DFT results

1. AsTaSe₄ in No. 65: LAK N(E) within ~0.2 eV of EF 0.219 states/eV per atom
2. SrCu4As2 in R-3m, -3% biaxial strain in the (0001) plane: AM05 N(E) within ~0.2 eV of EF 0.292 states/eV per atom